First-principles data

With PBEsol on HSE06 geometries, we obtain for Zn-site Tc in wurtzite zinc oxide [P6$_{3}$mc, hexagonal] (charge +3, spin 1, about C3v symmetry, nucleus: Zn with 4 O at 1.90 to 2.24 Å, 3.11 Å from the atom with the most spin, mean of 3 alike) (remark: the isotropic part lacks core polarization) an isotropic part of the zinc-67 hyperfine coupling of 10.6 MHz and an axial hyperfine parameter b(⁶⁷Zn) (where A∥ = a + 2b) of 0.44 MHz.